Computed values

K2Mg3Pb2 (space group Ibam) by r²SCANh → ρ_calc 4.45 g/cm³, energy above the convex hull of competing phases 49 meV per atom
Au2Cu2O5 (space group I4_1/a) by r²SCAN+U → ρ_calc 9.40 g/cm³
O4TcTi (space group P1) by r²SCAN+U → ρ_calc 5.90 g/cm³, energy above the convex hull of competing phases 145 meV per atom
NiO5Sr4 (space group I-4) by r²SCAN+U → ρ_calc 5.25 g/cm³, energy above the convex hull of competing phases 51 meV per atom
Be3SiB2 (space group Ia-3) by DFT (r2SCAN) → ρ_calc 2.49 g/cm³, energy above the convex hull of competing phases 1 meV per atom, atomization energy per atom 4.80 eV atom⁻¹
H2Pd3 (space group Immm) by DFT (r2SCAN) → ρ_calc 10.76 g/cm³, energy above the convex hull of competing phases 36 meV per atom, atomization energy per atom 3.45 eV atom⁻¹, total DOS at the Fermi energy 0.28 per eV per atom
Co4Fe4Si4Ti3V (space group Fm-3m) by DFT (r2SCAN) → ρ_calc 6.95 g/cm³, energy above the convex hull of competing phases 31 meV per atom, atomization energy per atom 5.22 eV atom⁻¹, total DOS at the Fermi energy 0.39 per eV per atom
Li4SrIn4Ge4 (space group P-3m1) by DFT (r2SCAN) → ρ_calc 5.03 g/cm³, energy above the convex hull of competing phases 52 meV per atom, atomization energy per atom 2.92 eV atom⁻¹, total DOS at the Fermi energy 0.10 per eV per atom
InMgN3Zr (space group Imm2) by DFT (r2SCAN) → ρ_calc 6.38 g/cm³, energy above the convex hull of competing phases 105 meV per atom, atomization energy per atom 5.03 eV atom⁻¹
Ag2ScCl7 (space group P4/mmm) by r²SCAN+rVV10 → ρ_calc 3.17 g/cm³, energy above the convex hull of competing phases 87 meV per atom, atomization energy per atom 3.24 eV atom⁻¹, total DOS at the Fermi energy 0.30 per eV per atom
MnO5ScTi (space group Cmc2_1) by r²SCAN+U → ρ_calc 3.95 g/cm³, energy above the convex hull of competing phases 50 meV per atom
BaFe2O5Tm (space group Pmma) by r²SCAN+U → ρ_calc 7.17 g/cm³, energy above the convex hull of competing phases 29 meV per atom
Au4ClP (space group R-3m) by r²SCAN+rVV10 → ρ_calc 9.72 g/cm³, energy above the convex hull of competing phases 281 meV per atom, atomization energy per atom 3.29 eV atom⁻¹
F4HgZn (space group I4_1/a) by DFT (r2SCAN) → ρ_calc 7.25 g/cm³, energy above the convex hull of competing phases 30 meV per atom, atomization energy per atom 2.95 eV atom⁻¹
Ga3Mn2 (space group P4/m) by DFT (r2SCAN) → ρ_calc 7.35 g/cm³, energy above the convex hull of competing phases 28 meV per atom, atomization energy per atom 3.17 eV atom⁻¹, total DOS at the Fermi energy 0.30 per eV per atom
Cu2GeO4 (space group C2/m) by r²SCAN+U → ρ_calc 5.87 g/cm³, energy above the convex hull of competing phases 100 meV per atom